At the r2SCAN+rVV10 level, the (100) surface of Cu2As (space group P4/nmm, No. 129) (5.6 Å film) (remark: doubtful: it includes the strain energy of another functional's geometry) shows a surface energy of 1.2 J/m2.

At the DFT-r2SCAN level, the (11-20) surface of Ga2NAs (space group R3m, No. 160) (3.6 Å film) (remark: doubtful: it includes the strain energy of another functional's geometry) shows a surface energy of 0.2 J/m2.

According to DFT-PBEsol, the (110) surface of face-centered cubic Ir (8.2 Å film) has a surface energy of 3.3 J/m2.

According to DFT-PBEsol, the (001) surface of TiO2(B) (space group C2/m, No. 12) (6.3 Å film) has a surface energy of 0.5 J/m2. As measured, TiO2 (rutile, P42/mnm) has a mean surface energy of 2.2 J/m² (calorimetry).

According to DFT-PBEsol, the (010) surface of Be4Mg2P3N (space group Cm, No. 8) (3.5 Å film) has a surface energy of 0.6 J/m2.

According to DFT-r2SCAN, the (11-20) surface of MgGaInO4 (space group R3m, No. 160) (6.7 Å film) (remark: doubtful: it includes the strain energy of another functional's geometry) has a surface energy of 1.3 J/m2.

According to DFT-PBE, the (100) surface of NbVS4 (space group Cmmm, No. 65) (12.3 Å film) (remark: doubtful: it includes the strain energy of another functional's geometry) has a surface energy of 0.4 J/m2.

According to PBE+D3, the (11-20) surface of LaNaOSe (space group R3m, No. 160) (4.0 Å film) (remark: doubtful: it includes the strain energy of another functional's geometry) has a surface energy of 0.6 J/m2.

According to DFT-r2SCAN, the (11-20) surface of AuYGe (space group P6_3mc, No. 186) (6.7 Å film) (remark: doubtful: it includes the strain energy of another functional's geometry) has a surface energy of 1.4 J/m2.

According to PET-OMat-S (machine-learned potential), the (001) surface of FeCo2 (space group I4/mmm) (21.3 Å film) has a surface energy of 2.7 J/m2.

According to DFT-PBE, the (110) surface of ordered Ta0.75Nb0.25C (space group P4/mmm, No. 123) (6.7 Å film) has a surface energy of 1.5 J/m2.

At the PET-MAD-S 1.6 (machine-learned potential) level, the (110) surface of antifluorite Li2S (space group Fm-3m, No. 225) (8.1 Å film) shows a surface energy of 0.6 J/m2.

According to DFT (LDA), the (110) surface of cubic ZnTe (4.2 Å film) has a surface energy of 0.4 J/m2. In the lab, it shows a surface energy of 0.56 J/m² ((110) face, fracture energy, fracture experiments).

According to DFT-PBEsol, the (11-20) surface of Cu5Zn2 (space group R-3m) (3.9 Å film) (remark: doubtful: it includes the strain energy of another functional's geometry) has a surface energy of 2.1 J/m2.

According to PET-OMat-S (machine-learned potential), the (11-20) surface of ordered AlAs0.5Sb0.5 (space group R3m, No. 160) (4.2 Å film) has a surface energy of 0.5 J/m2.

At the SevenNet-0 (machine-learned potential) level, the (100) surface of thorite (ThSiO4) (10.7 Å film) shows a surface energy of 0.8 J/m2.

According to DFT-PBEsol, the (11-20) surface of VNbN2 (space group P3m1, No. 156) (9.2 Å film) has a surface energy of 1.7 J/m2.

According to DFT-PBEsol, the (10-10) surface of α-Ta2C (5.4 Å film) has a surface energy of 3.8 J/m2.

At the r2SCAN+rVV10 level, the (100) surface of SiC (space group Pmma) (9.0 Å film) (remark: doubtful: it includes the strain energy of another functional's geometry) shows a surface energy of 1.9 J/m2. Experiment gives SiC (phase not stated) a mean surface energy of 2.8 J/m² (ceramic).

According to DFT-r2SCAN, the (001) surface of In (space group I-43d, No. 220) (5.6 Å film) has a surface energy of 0.4 J/m2. In experiments on In (I4/mmm), the mean surface energy is 0.63 J/m² (generally measured just below the melting point).

According to DFT-PBE, the (010) surface of sinoite (Si2N2O) (11.1 Å film) has a surface energy of 2.0 J/m2.

At the PW91 level, the (001) surface of ordered Ge0.5Si0.5O2 (space group P-42_1m, No. 113) (11.1 Å film) (remark: doubtful: it includes the strain energy of another functional's geometry) shows a surface energy of 2.3 J/m2.

At the DFT-PBEsol level, the (100) surface of PtHfGe2 (space group Pmn2_1, No. 31) (7.7 Å film) (remark: doubtful: it includes the strain energy of another functional's geometry) shows a surface energy of 1.6 J/m2.

According to DFT-PBE, the (10-10) surface of V3CN2 (space group P-3m1, No. 164) (7.6 Å film) has a surface energy of 2.1 J/m2.

At the AM05 level, the (100) surface of In4Au (space group C2/m, No. 12) (9.1 Å film) (remark: doubtful: it includes the strain energy of another functional's geometry) shows a surface energy of 0.5 J/m2.

According to DFT-r2SCAN, the (11-20) surface of Sn5C4Ge (space group R3m) (7.5 Å film) has a surface energy of 1.2 J/m2.

According to PBE+D3(BJ), the (100) surface of LiCsTeO4 (space group I-4, No. 82) (6.0 Å film) (remark: doubtful: it includes the strain energy of another functional's geometry) has a surface energy of 0.3 J/m2.

According to DFT (LDA), the (110) surface of zinc blende CdTe (9.1 Å film) has a surface energy of 0.3 J/m2.

According to DFT-PBE, the (100) surface of ordered W0.5Mo0.5Si2 (space group C2/m, No. 12) (11.7 Å film) (remark: doubtful: it includes the strain energy of another functional's geometry) has a surface energy of 2.4 J/m2.

At the MACE-MPA-0+D3(BJ) (machine-learned potential) level, the (100) surface of rutile HfO2 (space group P4_2/mnm, No. 136) (4.8 Å film) shows a surface energy of 1.4 J/m2.

According to PET-MAD-S 1.6 (machine-learned potential), the (11-20) surface of rhombohedral Sb (space group R-3m) (13.0 Å film) has a surface energy of 0.5 J/m2.

At the DFT-r2SCAN level, the (10-10) surface of LuF3 (space group P-3m1, No. 164) (16.5 Å film) (remark: doubtful: it includes the strain energy of another functional's geometry) shows a surface energy of 0.4 J/m2.